Measurements on Pt3Si (phase not stated) find a density of 17.549 g/cm³ (X-ray). r²SCAN gives Pt$_{3}$Si (Immm) a D$_{calc}$ of 15.86 g/cm3, a decomposition energy ΔE$_{d}$ (compound minus competing phases) of 44 meV/atom, a cohesive energy of the solid of 5.97 eV atom⁻¹ and a density of states at the Fermi level of 0.40 per eV per atom.